Simulation summary

Formula	Symmetry	Case	Method	Remark	Highest-frequency Γ mode without LO–TO splitting [1/cm]	expt.
copper bismuth selenide (CuBiSe$_{2}$)	R3m, rhombohedral	-	r²SCAN	without LO-TO splitting	201	-
rhombohedral Bi	R$\bar{3}$m, rhombohedral	-1.5% uniaxial strain along [1-100]	LDA	without LO-TO splitting	99	unstrained Bi (rhombohedral, R-3m): highest zone-centre phonon 90 cm⁻¹ (single crystal, 300 K, Raman scattering)
BaSrCdMoO$_{6}$	F$\bar{4}$3m, cubic	-	PBEsol	without LO-TO splitting	824	-
Na$_{2}$CdSiSe$_{2}$Te$_{2}$	C2, monoclinic	on the lattice of Ag2CdSiSe2Te2	SevenNet-0+D3(BJ) (machine-learned potential)	without LO-TO splitting	453	-